Calculated properties

According to DFT-r2SCAN, tetragonal Mg2Ni2Cu (space group No. 127) has a heat of formation of -0.05 eV/atom.